First-principles data

Interstitial H (charge -1; 1.0 Å into the Si from the interface; nearest its centre are H at 0.0 Å, Si at 1.5 Å and N at 2.2 Å) in a stack of Si₃N₄ on (001)-oriented Si was studied in PBEsol on HSE06 geometries (remark: atoms' shifts narrowly missed their lab check; one small model of the interface), where its initial-state shift in the 2p binding energy of one silicon atom caused by the defect centered 2.9 Å away equals -0.26 eV, its initial-state shift in the 2p binding energy of one silicon atom caused by the defect centered 3.0 Å away equals -0.04 eV, its defect-induced chemical shift of the silicon 2p binding energy (initial state, one atom, lower-valued of 2 environments at 3.1 Å from the defect centre) equals -0.21 eV, its defect-induced initial-state Si 2p binding-energy shift for one atom 3.1 Å from the defect center (higher-valued of 2 site types at that distance) equals 0.05 eV, its initial-state shift in the 2p binding energy of one silicon atom caused by the defect centered 3.2 Å away equals -0.18 eV and its initial-state shift in the 2p binding energy of one silicon atom caused by the defect centered 3.3 Å away equals -0.23 eV.
Interstitial O (charge 0; 8.1 Å into the Si from the interface; nearest its centre are O at 0.0 Å, Si at 1.6 Å and Si at 1.6 Å) in a stack of SiO₂/Si(001) stack compressed biaxially by 1.5% was studied in PBEsol on HSE06 geometries (remark: atoms' shifts narrowly missed their lab check; one small model of the interface), where its change in Si 2p binding energy on introducing the defect (initial-state model, 2-atom average at 3.6 Å from the defect centre) equals 0.05 eV, its change in Si 2p binding energy on introducing the defect (initial-state model, 2-atom average at 3.7 Å from the defect centre) equals 0.06 eV, its initial-state shift in the 2p binding energy of one silicon atom caused by the defect centered 3.8 Å away equals 0.06 eV, its initial-state shift in the 2p binding energy of one silicon atom caused by the defect centered 3.9 Å away equals 0.05 eV and its change in Si 2p binding energy on introducing the defect (initial-state model, 2-atom average at 4.1 Å from the defect centre) equals 0.05 eV.
An N dangling bond (backed by three Ga) with S in place of the N (charge 0; 0.4 Å into the GaN from the interface at the N face (000-1) of GaN; nearest its centre are S at 0.0 Å, Ga at 2.2 Å and Ga at 2.2 Å) in a stack of slab of GaN with SiO₂-covered polar faces was studied in PBEsol on HSE06 geometries (remark: atoms' shifts narrowly missed their lab check; one small model of the interface), where its defect-induced chemical shift of the silicon 2p binding energy (initial state, one atom, lower-valued of 2 environments at 3.3 Å from the defect centre) equals -0.05 eV, its defect-induced initial-state Si 2p binding-energy shift for one atom 3.3 Å from the defect center (higher-valued of 2 site types at that distance) equals 0.08 eV, its defect-induced initial-state N 1s binding-energy shift averaged over 3 atoms 3.3 Å from the defect center (lower-valued of 2 site types at that distance) equals -0.01 eV, its defect-induced initial-state N 1s binding-energy shift for one atom 3.3 Å from the defect center (higher-valued of 2 site types at that distance) equals 0.05 eV, its initial-state shift in the 1s binding energy of one oxygen atom caused by the defect centered 3.4 Å away equals 0.00 eV and its initial-state shift in the 1s binding energy of one nitrogen atom caused by the defect centered 3.4 Å away equals 0.11 eV.
Within PBEsol on HSE06 geometries, an O vacancy (charge 0; 2.9 Å into the amorphous SiO2 from the interface; nearest its centre are Si at 1.2 Å, Si at 1.3 Å and O at 2.3 Å) in a stack of all-amorphous Al₂O₃-on-SiO₂ stack (remark: atoms' shifts narrowly missed their lab check; one small model of the interface) is found to have a defect-induced initial-state Si 2p binding-energy shift for one atom 3.8 Å from the defect center (higher-valued of 2 site types at that distance) of 0.42 eV, an initial-state shift in the 1s binding energy of one oxygen atom caused by the defect centered 3.8 Å away of 0.05 eV, an initial-state shift in the 2p binding energy of one silicon atom caused by the defect centered 3.9 Å away of 0.22 eV, an initial-state shift in the 2p binding energy of one silicon atom caused by the defect centered 4.0 Å away of 0.01 eV and an initial-state shift in the 1s binding energy of one oxygen atom caused by the defect centered 4.0 Å away of -0.02 eV.
An O vacancy (charge 0; 1.6 Å into the amorphous SiO2 from the SiO2/HfO2 interface nearest the channel's upper face; nearest its centre are Si at 1.1 Å, Si at 1.3 Å and O at 2.1 Å) in a stack of HfO₂/SiO₂ (IL)/Si(001) was studied in PBEsol on HSE06 geometries (remark: atoms' shifts narrowly missed their lab check; one small model of the interface), where its initial-state shift in the 2p binding energy of one silicon atom caused by the defect centered 1.1 Å away equals 0.04 eV, its initial-state shift in the 2p binding energy of one silicon atom caused by the defect centered 1.3 Å away equals -0.02 eV, its change in O 1s binding energy on introducing the defect (initial-state model, 2-atom average at 2.1 Å from the defect centre) equals 0.18 eV, its initial-state shift in the 1s binding energy of one oxygen atom caused by the defect centered 2.3 Å away equals 0.21 eV, its initial-state shift in the 1s binding energy of one oxygen atom caused by the defect centered 2.4 Å away equals 0.22 eV and its initial-state shift in the 1s binding energy of one oxygen atom caused by the defect centered 2.5 Å away equals 1.84 eV.
Interstitial O (charge -2; 1.6 Å into the amorphous SiO2 from the interface; nearest its centre are O at 0.0 Å, Si at 1.6 Å and Si at 1.7 Å) in a stack of all-amorphous SiO₂-on-InGaZnO₄ stack was studied in PBEsol on HSE06 geometries (remark: atoms' shifts narrowly missed their lab check; one small model of the interface; includes a wider rearrangement of the stack; atoms move off their sites), where its initial-state shift in the 2p binding energy of one silicon atom caused by the defect centered 1.6 Å away equals -1.04 eV, its initial-state shift in the 2p binding energy of one silicon atom caused by the defect centered 1.7 Å away equals -1.06 eV, its defect-induced chemical shift of the oxygen 1s binding energy (initial state, one atom, lower-valued of 2 environments at 2.4 Å from the defect centre) equals -1.57 eV, its defect-induced initial-state O 1s binding-energy shift for one atom 2.4 Å from the defect center (higher-valued of 2 site types at that distance) equals -1.39 eV, its initial-state shift in the 1s binding energy of one oxygen atom caused by the defect centered 2.6 Å away equals -0.62 eV and its initial-state O 1s core-level shift (CLS) in binding energy due to the defect for a single atom at 2.7 Å from its centre (3rd highest in value of 3 inequivalent sites there) equals -1.20 eV.
An O vacancy (charge +2; 5.4 Å into the amorphous SiO2 from the interface at the C face (000-1) of 4H-SiC; nearest its centre are Si at 2.5 Å, O at 2.5 Å and O at 2.5 Å) in a stack of nitrided SiO2 on the polar faces of 4H-SiC was studied in PBEsol on HSE06 geometries (remark: atoms' shifts narrowly missed their lab check; one small model of the interface; not converged with the cell's size), where its defect-induced chemical shift of the silicon 2p binding energy (initial state, one atom, lower-valued of 2 environments at 2.5 Å from the defect centre) equals 0.40 eV, its defect-induced initial-state Si 2p binding-energy shift for one atom 2.5 Å from the defect center (higher-valued of 2 site types at that distance) equals 1.33 eV, its initial-state O 1s binding-energy shift caused by the defect (one atom 2.5 Å from the defect's centre, the 4th highest in value of 4 sorts there) equals 0.33 eV, its initial-state O 1s core-level shift (CLS) in binding energy due to the defect for a single atom at 2.5 Å from its centre (3rd highest in value of 4 inequivalent sites there) equals 0.70 eV, its defect-induced initial-state O 1s binding-energy shift for one atom 2.5 Å from the defect center (2nd highest value among 4 site types at that distance) equals 1.18 eV and its initial-state contribution to the defect-induced O 1s binding-energy shift ΔEB of an individual atom 2.5 Å from the defect center (algebraically largest of 4 distinct shifts at that distance) equals 1.27 eV.
N on O's site (1.9 Å into the amorphous SiO2 from the electrode's outer plane; nearest its centre are N at 0.0 Å, Si at 1.6 Å and Si at 1.7 Å) in a stack of TiN(001)/amorphous SiO₂/TiN(001) with an excess of 1.7 O atoms nm⁻² was studied in PBEsol on r²SCAN geometries (remark: atoms' shifts narrowly missed their lab check; one small model of the interface), where its initial-state shift in the 2p binding energy of one silicon atom caused by the defect centered 3.2 Å away equals -0.14 eV.
Within PBEsol on HSE06 geometries, a Ge vacancy (charge -1; spin moment 1 μB; 2.1 Å into the Si0.5Ge0.5 from the interface; nearest its centre are Si at 1.9 Å, Si at 1.9 Å and Ge at 2.1 Å) in a stack of commensurately grown Si₀.₅Ge₀.₅ on the (001) surface of silicon (remark: atoms' shifts narrowly missed their lab check; one small model of the interface) is found to have a defect-induced chemical shift of the silicon 2p binding energy (initial state, one atom, lower-valued of 2 environments at 1.9 Å from the defect centre) of 0.21 eV, a defect-induced initial-state Si 2p binding-energy shift for one atom 1.9 Å from the defect center (higher-valued of 2 site types at that distance) of 0.27 eV, a change in Ge 2p binding energy on introducing the defect (initial-state model, 2-atom average at 2.1 Å from the defect centre) of -0.53 eV, an initial-state shift in the 2p binding energy of one silicon atom caused by the defect centered 3.5 Å away of 0.13 eV, an initial-state shift in the 2p binding energy of one germanium atom caused by the defect centered 3.5 Å away of -0.09 eV and an initial-state shift in the 2p binding energy of one silicon atom caused by the defect centered 3.7 Å away of -0.13 eV.
Interstitial H (charge +1; 0.4 Å into the amorphous SiO2 from the interface; nearest its centre are H at 0.0 Å, Si at 1.5 Å and O at 2.4 Å) in a stack of SiO₂ on Si₀.₅Ge₀.₅(001) biaxially strained to the Si lattice constant was studied in PBEsol on HSE06 geometries (remark: atoms' shifts narrowly missed their lab check; one small model of the interface; the alloy is an ordered stand-in; includes a wider rearrangement of the stack), where its initial-state shift in the 2p binding energy of one silicon atom caused by the defect centered 3.0 Å away equals 0.87 eV, its initial-state shift in the 2p binding energy of one silicon atom caused by the defect centered 3.1 Å away equals 1.35 eV, its initial-state shift in the 1s binding energy of one oxygen atom caused by the defect centered 3.1 Å away equals 0.28 eV, its change in Si 2p binding energy on introducing the defect (initial-state model, 2-atom average at 3.2 Å from the defect centre) equals 0.33 eV, its initial-state shift in the 2p binding energy of one silicon atom caused by the defect centered 3.4 Å away equals 0.33 eV and its initial-state shift in the 1s binding energy of one oxygen atom caused by the defect centered 3.4 Å away equals 0.26 eV.
Within PBEsol on HSE06 geometries, a Si dangling bond (backed by two Si and one O) with Sb in place of the Si (charge 0; 0.1 Å into the Si from the interface; nearest its centre are Sb at 0.0 Å, O at 2.0 Å and Si at 2.6 Å) in a stack of HfO2 on Si(001) (remark: atoms' shifts narrowly missed their lab check; one small model of the interface) is found to have an initial-state shift in the 2p binding energy of one silicon atom caused by the defect centered 4.2 Å away of 0.00 eV.